DFT results

* IrGa2 (P-62m), (10-10) surface, 6.1 Å film: DFT (PBEsol) surface energy 1.5 J/m2
* Zr3CP (100) surface (Cmcm), film 6.9 angstroms in thickness: vdW-DF3-opt2 (remark: doubtful: it includes the strain energy of another functional's geometry) surface energy 2.7 J/m2
* NaCl-type PuTe (110) surface, film 6.5 angstroms in thickness: DFT-LDA (remark: doubtful: it includes the strain energy of another functional's geometry) surface energy 1.1 J/m2
* Sr2Pt2Al3 (100) surface (C2/m), film 4.9 angstroms in thickness: SOGGA (remark: doubtful: it includes the strain energy of another functional's geometry) surface energy 1.0 J/m2
* La3ZnIn2 (10-10) surface (P-3m1), film 14.1 angstroms in thickness: DFT (PBEsol) surface energy 0.9 J/m2
* Ba4TeI4 (010) surface (C2/m), film 7.3 angstroms in thickness: r2SCAN meta-GGA surface energy 0.3 J/m2
* PdAuAg4 (100) surface (C2/m), film 8.5 angstroms in thickness: AM05 (remark: doubtful: it includes the strain energy of another functional's geometry) surface energy 1.3 J/m2
* TiAl2 (10-10) surface (P63/mmc), film 13.2 angstroms in thickness: HSEsol (remark: doubtful: it includes the strain energy of another functional's geometry) surface energy 1.8 J/m2
* Ga2Al3O8 (100) surface (C2/m), film 4.5 angstroms in thickness: MACE-MPA-0 (machine-learned potential) surface energy 1.0 J/m2
* Fe4PtPd2Ni3 (110) surface (P4mm), film 5.5 angstroms in thickness: r2SCAN meta-GGA surface energy 2.1 J/m2
* YRhPO (100) surface (P4/nmm), film 7.8 angstroms in thickness: DFT-LDA (remark: doubtful: it includes the strain energy of another functional's geometry) surface energy 1.5 J/m2
* SrMnIrP2 (100) surface (I-4m2), film 5.9 angstroms in thickness: r2SCAN meta-GGA (remark: doubtful: it includes the strain energy of another functional's geometry) surface energy 1.1 J/m2
* Ta3Ni4 (I4/mmm), (100) surface, 7.8 Å film: vdW-DF-C09 (remark: doubtful: it includes the strain energy of another functional's geometry) surface energy 3.6 J/m2
* bcc V (0001) surface, film 10.6 angstroms in thickness: DFT-LDA (remark: doubtful: it includes the strain energy of another functional's geometry) surface energy 3.0 J/m2 [expt.: V (bcc, Im-3m): mean surface energy = 2.5 J/m²]
* CaZn (R-3m), (11-20) surface, 4.3 Å film: HSE06 hybrid DFT (remark: doubtful: it includes the strain energy of another functional's geometry) surface energy 0.7 J/m2
* NiZrGeAs (100) surface (P4/nmm), film 7.4 angstroms in thickness: GAM (remark: doubtful: it includes the strain energy of another functional's geometry) surface energy 1.4 J/m2
* TiPdAu2 (001) surface (Pmmn), film 9.9 angstroms in thickness: DFT (PBEsol) surface energy 1.5 J/m2
* TaSn2 (100) surface (Fddd), film 8.4 angstroms in thickness: PET-MAD-S 1.6 (machine-learned potential) surface energy 1.4 J/m2
* Sc4SiPS2 (100) surface (I-4m2), film 13.1 angstroms in thickness: HSE06 hybrid DFT (remark: doubtful: it includes the strain energy of another functional's geometry) surface energy 0.7 J/m2
* YTi2Rh2 (I4/mmm), (100) surface, 4.2 Å film: DFT (PBEsol) surface energy 1.8 J/m2
* Pt4Pd4Bi (I4/mmm), (110) surface, 12.0 Å film: DFT (PBEsol) surface energy 2.1 J/m2
* BaMgAu (101) surface (P4/nmm), film 11.9 angstroms in thickness: r2SCAN+SOC surface energy 0.7 J/m2
* In3Ga2As4Sb (R3m), (11-20) surface, 4.2 Å film: MS0 (remark: doubtful: it includes the strain energy of another functional's geometry) surface energy 0.4 J/m2
* Ir3Ni (100) surface (I4/mmm), film 9.4 angstroms in thickness: DFT-LDA (remark: doubtful: it includes the strain energy of another functional's geometry) surface energy 3.7 J/m2